r2SCAN with a full core hole predicts that the O atom (of those within 4 Å) whose 1s level changes most at an O vacancy (charge +2) in amorphous InGaZnO4 (remark: such values missed their lab check; a learned potential made the glass; some sites include a lasting rearrangement of the glass) has a centroid of the O K-edge absorption (over 528 to 548 eV, with 1 eV broadening, calibrated to ZnO's measured peak, mean over the 4 sites where it's bonded to 2 In and 1 Ga) of 538.23 eV, a centroid of the O K-edge absorption (over 528 to 548 eV, with 1 eV broadening, calibrated to ZnO's measured peak, mean over the 9 sites where it's bonded to 2 In, 1 Ga and 1 Zn) of 538.48 eV, a centroid of the O K-edge absorption (over 528 to 548 eV, with 1 eV broadening, calibrated to ZnO's measured peak, mean over the 6 sites where it's bonded to 3 In and 1 Ga) of 538.29 eV, a centroid of the O K-edge absorption (over 528 to 548 eV, with 1 eV broadening, calibrated to ZnO's measured peak, mean over the 4 sites where it's bonded to 3 In and 1 Zn) of 538.29 eV, a centroid of the O K-edge absorption (over 528 to 548 eV, with 1 eV broadening, calibrated to ZnO's measured peak, mean over the 6 sites where it's bonded to 1 In and 2 Ga) of 538.65 eV and a centroid of the O K-edge absorption (over 528 to 548 eV, with 1 eV broadening, calibrated to ZnO's measured peak, mean over the 6 sites where it's bonded to 1 In, 1 Ga and 1 Zn) of 538.52 eV.
r2SCAN with half a core hole gives the O atom (of those within 4 Å) whose 1s level changes most at an O vacancy (charge 0) in In2O3 in the amorphous state (remark: such values missed their lab check; a learned potential made the glass; most sites may ionize in a larger cell; some sites aren't minima in HSE06; some sites include a lasting rearrangement of the glass) a centroid of the O K-edge absorption (over 528 to 548 eV, with 1 eV broadening, calibrated to ZnO's measured peak, mean over 12 sites) of 538.13 eV, a centroid of the O K-edge absorption (over 528 to 548 eV, with 1 eV broadening, calibrated to ZnO's measured peak, lowest of 12 sites) of 537.64 eV, a centroid of the O K-edge absorption (over 528 to 548 eV, with 1 eV broadening, calibrated to ZnO's measured peak, highest of 12 sites) of 538.75 eV, a scatter (1σ) of the centroid of the O K-edge absorption (over 12 sites) of 0.31 eV, a centroid of the O K-edge absorption (over 528 to 548 eV, with 1 eV broadening, calibrated to ZnO's measured peak, mean over the 5 sites where it's bonded to 3 In) of 538.15 eV and a centroid of the O K-edge absorption (over 528 to 548 eV, with 1 eV broadening, calibrated to ZnO's measured peak, mean over the 7 sites where it's bonded to 4 In) of 538.11 eV.